Crystal, Space group, System, Functional, Remark, Result
gaseous Si(NMe2)3(OEt), -, name: tris(dimethylamino)(ethoxy)silane, B2GP-PLYP-D3(BJ)//ωB97X-D3(BJ), not checked against measurements, vertical IP 7.91 eV; adiabatic IE 7.16 eV
an isolated pair of neutral Ga and Se atoms, -, "lowest electronic state found, head-on collision, by centre-of-mass energy", scalar-relativistic ωB97M-V, not checked against measurements, minimum interatomic separation R_min in a collision at 1 eV 1.698 Å; minimum interatomic separation R_min in a collision at 3 eV 1.629 Å; minimum interatomic separation R_min in a collision at 10 eV 1.479 Å; minimum interatomic separation R_min in a collision at 30 eV 1.275 Å; minimum interatomic separation R_min in a collision at 100 eV 1.018 Å; minimum interatomic separation R_min in a collision at 300 eV 0.803 Å
amorphous Si3N4 slab terminated by F (4.3 per nm²) and NH (4.3 per nm²), -, "Mo(CO)6 adsorbed, 1.16 nm² cell", ωB97M-V//r2SCAN+rVV10, not checked against measurements; one patch of a glass that a learned potential made; the slab has a lower form, "adsorption energy of the intact molecule, negative when bound -0.65 eV"
wurtzite Al0.67Sc0.33N with Zn on 12.5% of the cation sites and compensating vacancies on 4.17% of the N sites, -, "stress-free, one quasi-random Al26Sc16Zn6N46 cell", PBEsol, -, c-axis longitudinal acoustic velocity with piezoelectric stiffening 7.63 km s⁻¹
the aqueous cleavage of the Si-N bond of Si(NH2)2(OH)-N(SiH3)2 (a cluster model of silicon nitride) by OH⁻, -, "3 further explicit waters, etchant at 1 mol/L, associative path", ωB97M-V/SMD//B3LYP-D4, this method missed its lab check; the change with temperature is unreliable; ωB97M-V's Si-N barriers are far below those from measured etch rates, "free energy of activation ΔG_act (80 °C, max. rise from reactants or any prior minimum) 62.4 kJ/mol; per-bond log10 TST rate (rate in s⁻¹) for 1 M etchant at T = 80 °C 3.6"
"SiO2(101) (α-cristobalite, single SiOH: 4.9 nm⁻²)", -, "O atom (in C4H11O3Si; bonded to C and Si) of the adsorbed product of the step O-Si(OEt)3* + H2O → O-Si(OH)(OEt)2* + EtOH (earlier: Si(OEt)4 binds at O-H and loses OEt as EtOH), coverage 0.61 per nm²", r2SCAN on r2SCAN+rVV10 geometries, the product may have lower forms, "ground-state Bader charge of O -1.39 e; Bader atomic charge q(O) in the core-hole final state, hole charge counted -0.77 e; Bader electrons gained by the adsorbate upon core-hole creation (overestimates the charge transfer) 0.09"
Mo Σ5 (001) twist GB (bcc) with Zn, -, one solute atom per 0.99 nm², PBEsol, only its sign in r2SCAN was checked against measurements, "ΔW_sep per solute atom (Rice-Wang), as-cleaved solute site, negative for embrittlement -1.07 eV"
H-adatom-decorated Re_Mo in isolated 1L 2H-MoSe2, -, -, dielectric-dependent range-separated hybrid r2SCAN, the same atoms are lower as another defect; such values missed their lab check, (+2/+1) thermodynamic transition level above the valence band edge 0.34 eV; (+2/+1) thermodynamic transition level below the conduction band edge 2.09 eV; ε(+2/+1) − E_vac -5.64 eV; (+1/0) thermodynamic transition level above the valence band edge 0.82 eV; (+1/0) thermodynamic transition level below the conduction band edge 1.62 eV; ε(+1/0) − E_vac -5.17 eV
gaseous P2⁻, -, "doublet, anion of: diphosphorus", ωB97X-D3(BJ), -, energy of zero-point vibrations 0.046 eV; vibrational wavenumber in the harmonic approximation 741 1/cm
2×1-reconstructed clean Si(001), -, "reaction P (second layer) + Si (top layer) → P (top layer) + Si (second layer) (direct exchange between the top two layers; the two bonded atoms swap places directly, with no adatom or vacancy to help), 2.36 nm² cell", HSE06-D3(BJ)//r2SCAN+rVV10, not checked against measurements; a bare dimer is flat rather than buckled in some state; its electronic state is in doubt, reaction barrier 1.57 eV
aqueous process that converts HCl + Zn(OH)(OIn(OH)2(H2O))(H2O)2 to InCl(OH)2(H2O) + Zn(OH)2(H2O)2, -, "undissociated molecules at 1 mol/L in pure water, no explicit solvent", ωB97M-V/SMD//B3LYP-D4, checked against only a few measurements, Gibbs free energy of reaction at 25 °C -31.6 kJ/mol; reaction electronic energy -6.1 kJ/mol
the gas-phase reaction PtO2 → PtO + O, -, -, RPBE//PBE0-D3(BJ), not checked against measurements, 298 K enthalpy of reaction 488.0 kJ/mol
SiF2 adsorbed on amorphous HfO2 with 6.7 OH per nm², -, "coverage 0.84 per nm², intact", RPBE-D3//r2SCAN+rVV10, "not checked against measurements; one small patch, and a learned potential made the glass", "electronic adsorption energy ΔE_ads, exothermic negative -0.96 eV"
bare Rh(111) surface, -, "surface Rh atom (bonded to 9 Rh, and to 2 C of the adsorbate; 0.2 Å above the adsorbate-free surface's top heavy atom; one of 2 alike) beside reacted dicobalt hexacarbonyl tert-butylacetylene (split into C10H10Co2O4 (on Rh) and 2 × CO (on Rh)), coverage 1.01 per nm²", PBEsol ΔSCF on r2SCAN+rVV10 geometries, "its lab check passed, but had no case like this; other products may be lower", "Rh 3d5/2 binding energy (referenced to the Fermi level, calibrated to one measured line) 306.99 eV; Rh 3d5/2 chemical shift referenced to the substrate's own Rh 3d5/2 line -0.22 eV"
LuOs2, P63/mmc, -, TASK, not checked against measurements, "product of bulk resistivity and electron mean free path for current along a, with constant mean free path 16.5 ×10⁻¹⁶ Ω m²; ρ₀λ product along c (constant mean free path approximation) 6.34 ×10⁻¹⁶ Ω m²; direction-averaged ρ₀λ product (constant mean free path approximation) 10.8 ×10⁻¹⁶ Ω m²"
copper, "Fm-3m, #225", "one sulfur atom captured by a single vacancy, vacancies in equilibrium, under 1 bar each of H2S and H2, if no compound forms", r2SCAN, not checked against measurements, log10 of the equilibrium concentration of dissolved S in atoms per host atom at 100 °C -12.9; log10 of the equilibrium concentration of dissolved S in atoms per host atom at 400 °C -7.7; log10 of the equilibrium concentration of dissolved S in atoms per host atom at 800 °C -5.2